Relaxed structures from a DFT study of the CsCl-type NiAl(110) / 7 atomic planes of N-terminated rock-salt TaN(111) / CsCl-type NiAl(110) junction

They can include metastable forms and reference structures, such as a clean host or a free molecule. Learned potentials proposed many of the starting structures, and made any amorphous part.

The stack (Al76N44Ni76Ta33), relaxed in r2SCAN under constraints:
229
Lattice="8.1417 0 0 0.1958 11.368 0 0 0 40" pbc="T T F"
Ni 2.977 0.965 6.172
Ni 7.048 0.965 6.172
Al 0.966 2.386 6.172
Al 5.037 2.386 6.172
Ni 3.026 3.807 6.172
Ni 7.097 3.807 6.172
Al 1.015 5.228 6.172
Al 5.086 5.228 6.172
Ni 3.075 6.649 6.172
Ni 7.146 6.649 6.172
Al 1.064 8.07 6.172
Al 5.135 8.07 6.172
Ni 3.124 9.491 6.172
Ni 7.195 9.491 6.172
Al 1.113 10.912 6.172
Al 5.184 10.912 6.172
Ni 0.942 0.965 8.202
Ni 5.013 0.965 8.202
Al 3.002 2.386 8.202
Al 7.073 2.386 8.202
Ni 0.991 3.807 8.202
Ni 5.062 3.807 8.202
Al 3.051 5.228 8.202
Al 7.122 5.228 8.202
Ni 1.04 6.649 8.202
Ni 5.111 6.649 8.202
Al 3.1 8.07 8.202
Al 7.171 8.07 8.202
Ni 1.089 9.491 8.202
Ni 5.16 9.491 8.202
Al 3.149 10.912 8.202
Al 7.22 10.912 8.202
Ni 2.968 0.973 10.211
Ni 7.058 0.961 10.213
Al 0.965 2.399 10.248
Al 5.031 2.38 10.238
Ni 3.038 3.805 10.227
Ni 7.098 3.822 10.208
Al 1.018 5.237 10.222
Al 5.084 5.228 10.208
Ni 3.078 6.654 10.215
Ni 7.148 6.67 10.25
Al 5.141 8.068 10.216
Ni 3.105 9.461 10.213
Al 1.109 10.908 10.234
Al 5.184 10.914 10.235
Al 1.06 8.059 10.265
Ni 7.193 9.477 10.263
Al 2.952 2.412 12.247
Al 7.053 2.411 12.177
Al 3 5.223 12.226
Al 7.133 5.276 12.241
Ni 5.131 6.599 12.211
Ni 5.149 9.465 12.222
Al 3.15 10.888 12.186
Ni 0.923 0.947 12.3
Ni 4.969 0.96 12.328
Ni 0.952 3.905 12.308
Ni 5.022 3.86 12.273
Ni 1.029 6.608 12.344
Al 3.181 7.996 12.277
Ni 1.115 9.492 12.292
Al 7.219 10.928 12.262
Al 7.153 8.037 12.367
Ni 2.906 0.841 14.127
Ni 6.984 3.847 14.081
Ni 3.203 9.459 14.137
Ni 7.001 1.144 14.18
Al 4.896 2.421 14.181
Al 0.949 2.462 14.161
Al 4.759 5.323 14.245
Al 1.305 8.096 14.185
Ni 5.354 8.065 14.199
Ni 7.413 9.53 14.227
Al 5.282 10.797 14.254
Al 1.133 10.928 14.407
Ta 1.736 5.185 14.805
Ta 7.212 6.384 14.955
N 0.903 6.932 15.609
N 1.551 3.386 15.733
N 6.258 4.722 15.715
N 3.556 5.563 15.725
N 2.004 0.409 15.906
N 2.939 8.773 15.93
N 7.327 1.61 16.032
N 4.333 2.487 15.96
N 5.838 7.504 15.95
N 8.214 9.828 16.017
N 5.217 10.847 16.137
Ta 7.893 3.664 16.599
Ta 6.394 9.247 16.682
Ta 5.625 1.268 16.902
Ta 4.003 7.179 16.894
Ta 2.559 2.122 17.141
Ta 4.721 4.263 17.144
Ta 3.414 10.408 17.124
Ta 0.388 0.237 17.242
Ta 1.237 8.368 17.155
N 0.535 2.249 18.044
N 2.969 3.932 18.187
N 5.218 6.092 18.244
N 2.351 6.95 18.226
N 7.545 8.118 18.248
N 4.798 8.984 18.183
N 3.843 0.782 18.296
N 5.948 2.84 18.345
N 8.187 4.92 18.268
N 6.88 11.183 18.306
N 1.674 10.109 18.383
Ta 6.383 4.711 19.344
Ta 3.431 5.6 19.4
Ta 1.974 0.563 19.536
Ta 1.326 3.608 19.477
Ta 0.598 6.613 19.454
Ta 5.895 7.694 19.53
Ta 2.986 8.727 19.485
Ta 8.036 9.814 19.543
Ta 7.34 1.501 19.612
Ta 4.093 2.501 19.568
Ta 5.133 10.806 19.579
N 4.723 4.228 20.72
N 1.192 8.327 20.705
N 5.477 1.116 20.809
N 7.672 3.419 20.75
N 7.162 6.116 20.78
N 3.847 7.207 20.808
N 3.386 10.576 20.763
N 0.144 0.043 20.919
N 1.777 5.38 20.926
N 6.415 9.602 20.852
N 2.799 1.812 21.085
Ta 5.332 6.039 21.829
Ta 4.625 8.976 21.783
Ta 0.801 1.869 21.85
Ta 2.939 3.798 21.905
Ta 7.462 7.963 21.854
Ta 1.742 10.017 21.897
Ta 6.079 2.764 22.003
Ta 8.129 4.857 22.316
Ta 2.442 6.87 22.452
Ta 6.981 11.017 22.537
Ta 3.721 0.853 22.64
N 2.894 8.752 22.998
N 5.08 10.64 23.005
N 7.192 1.527 23.122
N 0.537 6.676 23.147
N 5.743 7.671 23.054
N 1.866 0.345 23.205
N 4.297 2.74 23.174
N 1.22 3.493 23.218
N 6.372 4.603 23.176
N 3.671 5.482 23.187
N 8.231 9.6 23.161
Al 4.897 4.443 24.425
Al 1.083 10.631 24.735
Al 5.227 7.735 24.835
Ni 7.116 0.782 24.894
Ni 4.737 2.039 24.894
Al 0.949 2.584 24.88
Ni 3.227 6.341 24.924
Al 0.912 7.417 24.882
Ni 2.99 8.967 24.909
Ni 7.257 9.351 24.9
Al 5.129 10.757 24.9
Ni 2.718 0.675 24.963
Ni 0.888 0.815 26.744
Al 7.141 4.959 26.74
Ni 5.105 6.26 26.735
Ni 1.05 9.119 26.743
Ni 5.164 9.182 26.722
Al 3.017 2.163 26.781
Al 6.977 2.2 26.776
Ni 5.058 3.624 26.803
Al 2.99 4.906 26.81
Al 7.15 7.738 26.799
Al 3.086 10.575 26.828
Ni 4.977 0.73 26.898
Ni 1.031 6.275 26.93
Al 3.083 7.717 26.888
Al 7.212 10.675 26.855
Ni 0.955 3.573 26.983
Ni 2.941 0.68 28.829
Ni 7.025 0.707 28.847
Ni 2.991 3.522 28.844
Ni 7.062 3.535 28.844
Ni 7.097 6.359 28.837
Al 5.106 7.778 28.818
Ni 7.171 9.198 28.832
Al 1.077 10.631 28.812
Al 5.151 10.615 28.838
Al 0.932 2.089 28.871
Al 5.003 2.124 28.862
Al 0.976 4.952 28.934
Al 5.053 4.95 28.853
Ni 3.04 6.354 28.885
Al 1.025 7.786 28.853
Ni 3.079 9.199 28.866
Ni 0.902 0.683 30.88
Ni 4.973 0.683 30.88
Al 2.962 2.104 30.88
Al 7.033 2.104 30.88
Ni 0.951 3.524 30.88
Ni 5.022 3.524 30.88
Al 3.011 4.945 30.88
Al 7.082 4.945 30.88
Ni 1 6.366 30.88
Ni 5.071 6.366 30.88
Al 3.06 7.787 30.88
Al 7.131 7.787 30.88
Ni 1.049 9.208 30.88
Ni 5.12 9.208 30.88
Al 3.109 10.629 30.88
Al 7.18 10.629 30.88
Ni 2.938 0.683 32.91
Ni 7.008 0.683 32.91
Al 0.927 2.104 32.91
Al 4.998 2.104 32.91
Ni 2.987 3.524 32.91
Ni 7.057 3.524 32.91
Al 0.976 4.945 32.91
Al 5.046 4.945 32.91
Ni 3.036 6.366 32.91
Ni 7.106 6.366 32.91
Al 1.025 7.787 32.91
Al 5.095 7.787 32.91
Ni 3.084 9.208 32.91
Ni 7.155 9.208 32.91
Al 1.074 10.629 32.91
Al 5.144 10.629 32.91

The stack (Al76N44Ni76Ta33), relaxed in r2SCAN under constraints:
229
Lattice="8.1417 0 0 0.1958 11.368 0 0 0 40" pbc="T T F"
Ni 2.977 0.965 6.5
Ni 7.048 0.965 6.5
Al 0.966 2.386 6.5
Al 5.037 2.386 6.5
Ni 3.026 3.807 6.5
Ni 7.097 3.807 6.5
Al 1.015 5.228 6.5
Al 5.086 5.228 6.5
Ni 3.075 6.649 6.5
Ni 7.146 6.649 6.5
Al 1.064 8.07 6.5
Al 5.135 8.07 6.5
Ni 3.124 9.491 6.5
Ni 7.195 9.491 6.5
Al 1.113 10.912 6.5
Al 5.184 10.912 6.5
Ni 0.942 0.965 8.53
Ni 5.013 0.965 8.53
Al 3.002 2.386 8.53
Al 7.073 2.386 8.53
Ni 0.991 3.807 8.53
Ni 5.062 3.807 8.53
Al 3.051 5.228 8.53
Al 7.122 5.228 8.53
Ni 1.04 6.649 8.53
Ni 5.111 6.649 8.53
Al 3.1 8.07 8.53
Al 7.171 8.07 8.53
Ni 1.089 9.491 8.53
Ni 5.16 9.491 8.53
Al 3.149 10.912 8.53
Al 7.22 10.912 8.53
Ni 7.065 0.986 10.539
Ni 7.094 3.829 10.547
Al 5.092 5.212 10.531
Ni 3.071 6.624 10.54
Al 5.133 8.047 10.521
Ni 3.11 9.47 10.546
Ni 2.964 0.998 10.579
Al 0.975 2.436 10.583
Al 5.037 2.394 10.584
Ni 3.057 3.813 10.551
Al 1.015 5.221 10.577
Ni 7.149 6.652 10.588
Al 1.06 8.053 10.561
Ni 7.183 9.466 10.554
Al 1.117 10.892 10.559
Al 5.177 10.926 10.554
Ni 0.947 0.971 12.541
Al 7.068 2.434 12.53
Ni 5.078 6.556 12.519
Ni 5.11 9.414 12.481
Al 7.223 10.904 12.512
Ni 4.995 0.984 12.648
Al 2.976 2.464 12.618
Al 3.033 5.232 12.607
Al 7.115 5.309 12.625
Ni 1.079 6.661 12.61
Al 3.154 7.977 12.586
Ni 1.106 9.368 12.626
Al 3.165 10.899 12.557
Ni 5.047 3.893 12.657
Al 7.133 8.058 12.668
Ni 0.963 4.065 12.843
Al 0.899 2.387 14.419
Ni 5.393 8.065 14.432
Ni 7.083 0.975 14.472
Ni 6.932 3.841 14.481
Ni 3.149 9.331 14.456
Ni 7.428 9.639 14.532
Al 5.238 10.708 14.478
Al 1.251 10.941 14.459
Ni 2.982 0.981 14.55
Al 5.015 2.376 14.578
Al 1.106 7.959 14.669
Al 4.93 5.551 14.815
Ta 1.434 4.99 15.294
N 0.456 6.625 15.944
N 3.338 5.246 15.957
N 1.294 3.104 16.124
N 6.012 4.271 16.125
N 5.52 7.062 16.073
N 2.576 8.393 16.101
N 1.735 0.059 16.222
N 4.015 2.115 16.172
N 6.783 1.316 16.315
N 7.889 9.304 16.34
N 4.812 10.55 16.301
Ta 5.975 8.924 16.782
Ta 7.617 3.146 16.967
Ta 7.059 5.87 16.975
Ta 8.179 11.233 17.02
Ta 2.31 1.815 17.395
Ta 4.328 3.859 17.379
Ta 3.698 6.916 17.353
Ta 3.058 9.975 17.358
Ta 5.184 0.821 17.465
Ta 0.979 8.062 17.5
N 0.375 1.518 18.394
N 5.114 5.63 18.434
N 4.524 8.701 18.383
N 6.616 10.656 18.388
N 2.619 3.581 18.522
N 7.835 4.546 18.541
N 2.002 6.477 18.506
N 7.218 7.579 18.476
N 3.396 0.397 18.627
N 1.31 9.933 18.576
N 5.609 2.592 18.652
Ta 3.225 5.225 19.671
Ta 2.608 8.338 19.669
Ta 7.72 9.433 19.726
Ta 6.871 1.055 19.783
Ta 0.966 3.219 19.785
Ta 0.361 6.201 19.777
Ta 5.511 7.305 19.797
Ta 4.921 10.579 19.812
Ta 1.601 0.282 19.869
Ta 3.752 2.177 19.908
Ta 6.114 4.349 19.865
N 3.071 10.147 20.94
N 7.323 2.892 20.965
N 6.841 5.887 21.019
N 0.851 7.962 20.981
N 4.347 3.86 21.076
N 1.527 4.968 21.067
N 3.552 6.826 21.064
N 6.077 9.204 21.054
N 8.088 11.101 21.119
N 5.139 0.798 21.209
N 2.499 1.465 21.439
Ta 4.269 8.611 22.01
Ta 0.479 1.553 22.124
Ta 5.051 5.627 22.144
Ta 7.103 7.596 22.135
Ta 1.356 9.729 22.083
Ta 2.522 3.483 22.224
Ta 5.762 2.535 22.306
Ta 2.048 6.531 22.663
Ta 6.603 10.752 22.752
Ta 3.413 0.542 22.997
N 2.527 8.414 23.193
N 4.721 10.266 23.221
N 5.384 7.348 23.319
N 1.501 0.015 23.434
N 6.924 1.228 23.445
N 3.31 5.15 23.423
N 0.159 6.366 23.442
N 7.842 9.277 23.364
N 3.977 2.447 23.499
N 0.876 3.092 23.558
N 6.082 4.281 23.629
Ta 7.913 4.583 24.33
Al 4.458 4.04 24.739
Al 0.422 1.771 24.996
Al 0.618 10.162 24.966
Ni 6.605 0.258 25.142
Ni 2.722 5.896 25.14
Al 0.556 7.251 25.113
Al 4.722 7.299 25.061
Ni 2.593 8.598 25.133
Ni 6.783 8.924 25.119
Al 4.667 10.275 25.128
Ni 2.303 0.118 25.234
Ni 4.297 1.583 25.194
Ni 0.442 5.653 26.8
Ni 0.374 0.308 26.985
Al 2.475 1.689 27
Al 6.405 1.704 27
Ni 0.362 3.055 26.996
Al 2.46 4.429 27.003
Al 6.523 4.458 26.981
Ni 4.554 5.837 26.989
Al 6.67 7.26 26.984
Ni 4.667 8.694 26.966
Ni 0.546 8.754 27.01
Ni 4.416 0.222 27.145
Ni 4.482 3.154 27.09
Al 2.523 7.249 27.095
Al 2.6 10.091 27.111
Al 6.675 10.201 27.099
Al 0.394 1.647 29.048
Ni 2.451 3.065 29.044
Al 0.435 4.476 29.043
Ni 6.559 5.883 29.033
Al 0.482 7.269 29.015
Al 4.57 7.305 29.039
Ni 6.639 8.702 29.04
Ni 2.399 0.224 29.058
Ni 6.488 0.239 29.073
Al 4.46 1.646 29.087
Ni 6.523 3.062 29.051
Al 4.513 4.487 29.084
Ni 2.504 5.874 29.09
Ni 2.514 8.691 29.092
Al 4.616 10.13 29.074
Al 0.541 10.166 29.055
Ni 0.372 0.206 31.086
Ni 4.443 0.206 31.086
Al 2.432 1.627 31.086
Al 6.503 1.627 31.086
Ni 0.421 3.047 31.086
Ni 4.492 3.047 31.086
Al 2.481 4.468 31.086
Al 6.552 4.468 31.086
Ni 0.47 5.889 31.086
Ni 4.541 5.889 31.086
Al 2.53 7.31 31.086
Al 6.601 7.31 31.086
Ni 0.519 8.731 31.086
Ni 4.59 8.731 31.086
Al 2.579 10.152 31.086
Al 6.65 10.152 31.086
Ni 2.408 0.206 33.116
Ni 6.478 0.206 33.116
Al 0.397 1.627 33.116
Al 4.468 1.627 33.116
Ni 2.457 3.047 33.116
Ni 6.527 3.047 33.116
Al 0.446 4.468 33.116
Al 4.516 4.468 33.116
Ni 2.506 5.889 33.116
Ni 6.576 5.889 33.116
Al 0.495 7.31 33.116
Al 4.565 7.31 33.116
Ni 2.554 8.731 33.116
Ni 6.625 8.731 33.116
Al 0.544 10.152 33.116
Al 4.614 10.152 33.116

The stack (Al76N44Ni76Ta33), relaxed in r2SCAN under constraints:
229
Lattice="8.1417 0 0 0.1958 11.368 0 0 0 40" pbc="T T F"
Ni 2.977 0.965 6.017
Ni 7.048 0.965 6.017
Al 0.966 2.386 6.017
Al 5.037 2.386 6.017
Ni 3.026 3.807 6.017
Ni 7.097 3.807 6.017
Al 1.015 5.228 6.017
Al 5.086 5.228 6.017
Ni 3.075 6.649 6.017
Ni 7.146 6.649 6.017
Al 1.064 8.07 6.017
Al 5.135 8.07 6.017
Ni 3.124 9.491 6.017
Ni 7.195 9.491 6.017
Al 1.113 10.912 6.017
Al 5.184 10.912 6.017
Ni 0.942 0.965 8.047
Ni 5.013 0.965 8.047
Al 3.002 2.386 8.047
Al 7.073 2.386 8.047
Ni 0.991 3.807 8.047
Ni 5.062 3.807 8.047
Al 3.051 5.228 8.047
Al 7.122 5.228 8.047
Ni 1.04 6.649 8.047
Ni 5.111 6.649 8.047
Al 3.1 8.07 8.047
Al 7.171 8.07 8.047
Ni 1.089 9.491 8.047
Ni 5.16 9.491 8.047
Al 3.149 10.912 8.047
Al 7.22 10.912 8.047
Ni 2.958 0.979 10.055
Ni 7.058 0.962 10.064
Al 0.969 2.422 10.075
Al 5.035 2.38 10.088
Ni 3.047 3.813 10.071
Ni 7.099 3.828 10.058
Al 1.018 5.244 10.077
Al 5.088 5.226 10.058
Ni 3.084 6.645 10.056
Ni 7.144 6.668 10.095
Al 1.059 8.047 10.107
Al 5.141 8.061 10.06
Ni 3.105 9.459 10.056
Ni 7.192 9.465 10.114
Al 1.11 10.896 10.079
Al 5.187 10.915 10.079
Al 7.059 2.4 12.032
Al 3.164 10.901 12.023
Ni 0.956 1.011 12.069
Al 2.989 2.428 12.098
Ni 5.025 3.861 12.133
Al 2.992 5.224 12.077
Al 7.132 5.278 12.094
Ni 5.121 6.589 12.066
Al 3.172 7.983 12.112
Ni 1.124 9.42 12.14
Ni 5.14 9.449 12.05
Al 7.246 10.922 12.094
Ni 5.001 0.956 12.182
Ni 0.959 3.923 12.165
Ni 1.034 6.622 12.23
Al 7.152 8.038 12.245
Ni 6.967 3.821 13.922
Ni 3.231 9.456 13.944
Ni 2.971 0.876 13.991
Al 0.974 2.467 13.982
Ni 5.374 8.066 14.033
Al 1.215 10.99 14.024
Ni 7.118 1.098 14.086
Al 4.971 2.391 14.053
Al 4.684 5.327 14.116
Ni 7.473 9.583 14.101
Al 5.31 10.765 14.066
Al 1.34 8.106 14.151
Ta 1.703 5.124 14.703
Ta 7.131 6.331 14.817
N 0.817 6.823 15.442
N 1.451 3.308 15.637
N 6.172 4.667 15.577
N 3.493 5.452 15.613
N 1.934 0.304 15.706
N 2.793 8.637 15.677
N 4.254 2.402 15.783
N 5.728 7.409 15.8
N 7.161 1.68 15.938
N 8.129 9.578 15.904
N 5.07 10.786 15.925
Ta 7.742 3.64 16.413
Ta 6.253 9.191 16.49
Ta 0.085 0.139 16.684
Ta 3.268 10.211 16.822
Ta 5.467 1.107 16.95
Ta 3.951 7.172 16.928
Ta 2.515 2.066 16.954
Ta 4.574 4.131 16.957
Ta 1.137 8.221 17.054
N 2.198 6.694 18.013
N 4.669 9.034 18.016
N 6.843 10.92 17.999
N 3.631 0.682 18.128
N 0.665 1.682 18.066
N 2.872 3.804 18.093
N 8.093 4.744 18.144
N 5.183 5.849 18.128
N 7.478 7.974 18.144
N 1.577 10.139 18.127
N 5.89 2.866 18.172
Ta 3.335 5.498 19.244
Ta 2.816 8.542 19.227
Ta 7.053 1.344 19.332
Ta 0.589 6.42 19.316
Ta 5.744 7.588 19.301
Ta 1.213 3.438 19.358
Ta 6.391 4.611 19.399
Ta 7.996 9.72 19.375
Ta 5.133 10.926 19.356
Ta 1.882 0.491 19.482
Ta 4.059 2.427 19.461
N 7.561 3.145 20.534
N 3.339 10.351 20.478
N 4.581 4.148 20.613
N 7.027 6.186 20.556
N 3.792 7.055 20.625
N 1.071 8.21 20.56
N 6.283 9.487 20.584
N 8.113 0.08 20.682
N 1.688 5.227 20.677
N 5.376 1.062 20.832
N 2.726 1.782 20.972
Ta 4.516 8.843 21.58
Ta 1.595 10.026 21.645
Ta 0.712 1.811 21.705
Ta 5.286 5.878 21.744
Ta 7.325 7.861 21.694
Ta 2.75 3.783 21.792
Ta 6.002 2.817 21.878
Ta 2.241 6.807 22.23
Ta 6.813 11.042 22.337
Ta 3.656 0.837 22.552
N 2.765 8.669 22.744
N 4.929 10.529 22.768
N 5.614 7.614 22.913
N 8.057 9.565 22.909
N 1.755 0.301 22.972
N 3.534 5.435 22.987
N 0.353 6.634 23.012
N 7.189 1.507 23.061
N 4.204 2.74 23.064
N 1.112 3.367 23.131
N 6.304 4.565 23.207
Ta 8.143 4.85 23.904
Al 4.669 4.306 24.316
Al 0.57 2.017 24.531
Al 4.904 7.544 24.633
Al 0.795 10.391 24.551
Ni 6.767 0.482 24.726
Ni 2.907 6.141 24.702
Al 0.747 7.506 24.684
Ni 2.782 8.846 24.686
Ni 6.96 9.151 24.677
Al 4.845 10.522 24.677
Ni 2.484 0.364 24.778
Ni 4.494 1.837 24.75
Ni 0.635 5.896 26.361
Ni 0.564 0.558 26.54
Ni 0.549 3.294 26.548
Al 6.716 4.702 26.546
Ni 4.846 8.942 26.535
Al 2.664 1.929 26.551
Al 6.597 1.951 26.571
Al 2.649 4.67 26.562
Ni 4.74 6.075 26.552
Al 6.857 7.502 26.552
Ni 0.735 8.994 26.58
Ni 4.616 0.469 26.699
Ni 4.673 3.396 26.655
Al 2.715 7.496 26.657
Al 2.789 10.344 26.666
Al 6.863 10.432 26.663
Ni 2.593 0.469 28.619
Ni 6.681 0.483 28.634
Al 0.587 1.891 28.608
Al 4.652 1.888 28.649
Ni 2.642 3.305 28.602
Ni 6.716 3.306 28.618
Al 0.628 4.718 28.604
Al 4.705 4.729 28.648
Ni 2.698 6.117 28.648
Ni 6.752 6.125 28.596
Al 0.676 7.511 28.58
Al 4.762 7.547 28.603
Ni 6.831 8.944 28.607
Al 0.734 10.411 28.616
Al 4.808 10.377 28.634
Ni 2.711 8.939 28.65
Ni 0.565 0.45 30.648
Ni 4.636 0.45 30.648
Al 2.625 1.871 30.648
Al 6.696 1.871 30.648
Ni 0.614 3.291 30.648
Ni 4.685 3.291 30.648
Al 2.674 4.712 30.648
Al 6.745 4.712 30.648
Ni 0.663 6.133 30.648
Ni 4.734 6.133 30.648
Al 2.723 7.554 30.648
Al 6.794 7.554 30.648
Ni 0.712 8.975 30.648
Ni 4.783 8.975 30.648
Al 2.772 10.396 30.648
Al 6.843 10.396 30.648
Ni 2.601 0.45 32.678
Ni 6.671 0.45 32.678
Al 0.59 1.871 32.678
Al 4.661 1.871 32.678
Ni 2.65 3.291 32.678
Ni 6.72 3.291 32.678
Al 0.639 4.712 32.678
Al 4.709 4.712 32.678
Ni 2.699 6.133 32.678
Ni 6.769 6.133 32.678
Al 0.688 7.554 32.678
Al 4.758 7.554 32.678
Ni 2.747 8.975 32.678
Ni 6.818 8.975 32.678
Al 0.737 10.396 32.678
Al 4.807 10.396 32.678

The stack (Al76N44Ni76Ta33), relaxed in r2SCAN under constraints:
229
Lattice="8.1417 0 0 0.1958 11.368 0 0 0 40" pbc="T T F"
Ni 2.977 0.965 6.5
Ni 7.048 0.965 6.5
Al 0.966 2.386 6.5
Al 5.037 2.386 6.5
Ni 3.026 3.807 6.5
Ni 7.097 3.807 6.5
Al 1.015 5.228 6.5
Al 5.086 5.228 6.5
Ni 3.075 6.649 6.5
Ni 7.146 6.649 6.5
Al 1.064 8.07 6.5
Al 5.135 8.07 6.5
Ni 3.124 9.491 6.5
Ni 7.195 9.491 6.5
Al 1.113 10.912 6.5
Al 5.184 10.912 6.5
Ni 0.942 0.965 8.53
Ni 5.013 0.965 8.53
Al 3.002 2.386 8.53
Al 7.073 2.386 8.53
Ni 0.991 3.807 8.53
Ni 5.062 3.807 8.53
Al 3.051 5.228 8.53
Al 7.122 5.228 8.53
Ni 1.04 6.649 8.53
Ni 5.111 6.649 8.53
Al 3.1 8.07 8.53
Al 7.171 8.07 8.53
Ni 1.089 9.491 8.53
Ni 5.16 9.491 8.53
Al 3.149 10.912 8.53
Al 7.22 10.912 8.53
Ni 7.062 0.987 10.534
Ni 7.088 3.831 10.544
Al 5.09 5.218 10.532
Ni 3.069 6.621 10.547
Al 5.131 8.045 10.525
Ni 3.107 9.467 10.544
Ni 2.96 0.999 10.579
Al 0.972 2.439 10.58
Al 5.031 2.394 10.579
Ni 3.052 3.821 10.558
Al 1.012 5.223 10.58
Ni 7.146 6.65 10.591
Al 1.059 8.05 10.562
Ni 7.185 9.463 10.554
Al 1.115 10.894 10.559
Al 5.174 10.922 10.553
Ni 0.946 0.986 12.538
Al 7.066 2.434 12.523
Ni 5.079 6.55 12.536
Ni 5.106 9.414 12.488
Al 7.22 10.91 12.507
Ni 4.988 0.979 12.639
Al 2.97 2.465 12.615
Ni 5.041 3.891 12.635
Al 3.035 5.234 12.634
Al 7.116 5.3 12.631
Ni 1.075 6.66 12.618
Al 3.152 7.976 12.586
Ni 1.101 9.368 12.622
Al 3.157 10.9 12.55
Al 7.126 8.055 12.667
Ni 0.97 4.061 12.839
Al 0.892 2.401 14.43
Ni 5.399 8.063 14.443
Ni 3.131 9.342 14.446
Ni 2.968 0.97 14.543
Ni 7.075 0.984 14.469
Al 4.998 2.382 14.549
Ni 6.929 3.814 14.472
Ni 7.413 9.643 14.514
Al 5.231 10.718 14.475
Al 1.239 10.95 14.454
Al 1.083 7.967 14.671
Al 4.968 5.568 14.872
Ta 1.451 5.003 15.33
N 3.348 5.276 15.995
N 0.457 6.627 15.965
N 1.279 3.107 16.133
N 6.051 4.33 16.127
N 5.53 7.095 16.113
N 2.594 8.408 16.093
N 1.763 0.103 16.209
N 4.036 2.159 16.161
N 6.848 1.331 16.325
N 7.931 9.336 16.31
N 4.841 10.577 16.304
Ta 6.031 8.937 16.78
Ta 7.592 3.176 17.005
Ta 8.207 11.254 17.039
Ta 7.07 5.916 17.116
Ta 3.106 10.005 17.311
Ta 2.349 1.864 17.39
Ta 4.367 3.872 17.409
Ta 3.685 6.984 17.353
Ta 5.187 0.854 17.474
Ta 0.99 8.036 17.485
N 4.518 8.759 18.374
N 6.623 10.709 18.358
N 0.467 1.523 18.481
N 2.631 3.626 18.539
N 5.129 5.632 18.467
N 7.182 7.751 18.475
N 1.323 9.89 18.504
N 5.778 2.636 18.575
N 7.936 4.56 18.552
N 2.101 6.502 18.564
N 3.362 0.442 18.657
Ta 0.378 6.289 19.683
Ta 2.603 8.402 19.696
Ta 6.889 1.082 19.769
Ta 1.035 3.337 19.836
Ta 3.275 5.178 19.81
Ta 5.443 7.388 19.792
Ta 7.716 9.57 19.752
Ta 4.929 10.568 19.753
Ta 1.528 0.093 19.879
Ta 3.896 2.294 19.867
Ta 6.206 4.317 19.907
N 0.781 8.074 20.914
N 7.402 2.909 20.987
N 1.522 5.001 21.023
N 6.809 5.99 20.96
N 3.095 10.232 20.986
N 2.205 1.812 21.05
N 4.38 3.911 21.112
N 3.549 6.844 21.088
N 6.053 9.254 21.06
N 5.103 0.872 21.152
N 8.028 11.138 21.203
Ta 4.214 8.62 22.04
Ta 0.414 1.544 22.133
Ta 7.098 7.666 22.121
Ta 1.356 9.742 22.139
Ta 5.071 5.627 22.158
Ta 5.711 2.694 22.275
Ta 3.349 0.642 22.583
Ta 2.043 6.26 22.679
Ta 6.557 10.772 22.798
N 2.457 8.293 23.156
N 4.638 10.388 23.178
N 1.538 0.094 23.349
N 3.914 2.378 23.348
N 5.402 7.413 23.303
N 6.846 1.238 23.424
N 0.142 6.51 23.434
N 7.84 9.34 23.421
N 6.216 4.346 23.509
N 3.544 5.163 23.615
N 0.736 3.012 23.67
Ta 2.559 3.52 24.362
Ta 8.012 4.752 24.417
Al 5.019 4.594 25.004
Al 0.586 7.503 25.025
Al 0.683 10.364 24.985
Ni 2.344 0.434 25.091
Al 0.244 1.865 25.091
Ni 4.407 1.866 25.113
Al 4.8 7.533 25.059
Ni 2.648 8.771 25.071
Al 4.654 10.509 25.065
Ni 6.559 0.408 25.186
Ni 2.737 6.091 25.189
Ni 6.798 9.16 25.162
Al 2.564 1.923 26.939
Ni 0.551 3.35 26.933
Ni 0.624 6.057 26.914
Ni 4.734 8.958 26.949
Ni 0.465 0.476 27.006
Al 6.522 1.948 27.015
Al 6.728 4.728 27.027
Ni 4.697 6.087 26.992
Al 6.756 7.522 27.002
Ni 0.641 8.952 27.003
Al 2.685 10.363 27.03
Ni 4.544 0.471 27.096
Ni 4.583 3.368 27.058
Al 2.584 4.681 27.05
Al 2.655 7.526 27.09
Al 6.758 10.416 27.138
Ni 2.508 0.467 29.019
Al 0.504 1.896 29.022
Ni 2.558 3.287 29.039
Al 0.549 4.717 29.047
Ni 6.667 6.137 29.044
Al 0.6 7.531 29.033
Al 4.677 7.56 29.039
Ni 6.597 0.488 29.08
Al 4.564 1.886 29.069
Ni 6.628 3.303 29.056
Al 4.626 4.721 29.07
Ni 2.612 6.126 29.079
Ni 2.647 8.969 29.065
Ni 6.746 8.953 29.071
Al 0.654 10.402 29.052
Al 4.716 10.388 29.056
Ni 0.476 0.454 31.08
Ni 4.547 0.454 31.08
Al 2.536 1.875 31.08
Al 6.607 1.875 31.08
Ni 0.525 3.295 31.08
Ni 4.596 3.295 31.08
Al 2.585 4.716 31.08
Al 6.656 4.716 31.08
Ni 0.574 6.137 31.08
Ni 4.645 6.137 31.08
Al 2.634 7.558 31.08
Al 6.705 7.558 31.08
Ni 0.623 8.979 31.08
Ni 4.694 8.979 31.08
Al 2.683 10.4 31.08
Al 6.754 10.4 31.08
Ni 2.512 0.454 33.11
Ni 6.582 0.454 33.11
Al 0.501 1.875 33.11
Al 4.572 1.875 33.11
Ni 2.561 3.295 33.11
Ni 6.631 3.295 33.11
Al 0.55 4.716 33.11
Al 4.62 4.716 33.11
Ni 2.61 6.137 33.11
Ni 6.68 6.137 33.11
Al 0.599 7.558 33.11
Al 4.669 7.558 33.11
Ni 2.658 8.979 33.11
Ni 6.729 8.979 33.11
Al 0.648 10.4 33.11
Al 4.718 10.4 33.11
